We ran r2SCAN+rVV10 on an F atom (bonded to 3 Ru of the surface) of reacted CF (split into CO (with O from the slab, on Ru) and F (on Ru)) on O(2×2)/Ru(0001) surface with hcp-site O at 1/4 ML coverage (surface coverage 0.99 nm⁻²) (remark: other products may be lower) and found that its length of the shortest bond from fluorine to surface ruthenium is 2.23 Å, its d$_{max}$(F–Ru) to the surface is 2.28 Å and its height above the topmost non-hydrogen atom of the adsorbate-free surface is 0.4 Å.